First-principles data

We ran r²SCAN+rVV10 on tetragonal Cs$_{2}$SrMnI$_{2}$Br$_{4}$ [I4/mmm, tetragonal] (remark: doubtful: the cell and its end members may not have kept one structure) and found that its energy of mixing from Cs2SrMnBr6 and Cs2SrMnI6 in the Fm-3m structure is 6.426 meV/atom.